LC-ωPBE-D3(BJ)/SMD//B3LYP-D4 gives H₃PO₄ attack on a Si(OH)₃-NHSi(CH₃)₃ cluster representing SiCN with Si–N bond rupture in aqueous medium (3 additional explicit water molecules, 1 M etchant, associative mechanism) (remark: this method missed its lab check) a G_rel of the reactant complex (RC) at 25 °C, with the infinitely separated reactants set to zero of 0.9 kJ mol⁻¹, a Gibbs free energy change at 25 °C from the separated reactants to transition state 1 (Si-O bond-forming step) of 13.7 kJ mol⁻¹, a relative Gibbs energy of the intermediate adduct (25 °C, separated reactants taken as zero) of -4.4 kJ mol⁻¹, a Gibbs free energy of TS2 (Si–N bond cleavage with H transfer) relative to the separated reactants at 25 °C of 19.9 kJ mol⁻¹ and a product-complex free energy at 25 °C, referenced to the free reactants of -64.4 kJ mol⁻¹. DLPNO-CCSD(T)/CBS//B3LYP-D4 plus ωB97M-V/SMD solvation predicts that aq. HO₂⁻ oxidation of SiHF₂-SiH₃ (Si-Si bond, Si cluster model) (reactants plus 3 explicit H2O, etchant conc. 1 M, multistep oxidative route) (remark: this method missed its lab check) has a G_rel of the reactant complex (RC) at 25 °C, with the infinitely separated reactants set to zero of 24.5 kJ mol⁻¹, a ΔG for forming the first intermediate, an adduct, from the separate reactants at 25 °C of 10.5 kJ mol⁻¹, a Gibbs energy of the second transition state relative to the separated reactants (Si-O forms and Si-O breaks, 25 °C) of 26.2 kJ/mol, a Gibbs energy of the second intermediate relative to the separated reactants (with the bond whole, 25 °C) of 10.3 kJ/mol, a relative Gibbs energy of intermediate 3 (adduct, 25 °C, separated reactants = 0) of -45.4 kJ mol⁻¹ and a Gibbs energy of the fourth transition state relative to the separated reactants (Si-O forms, Si-Si breaks and O-O breaks, 25 °C) of -19.5 kJ/mol.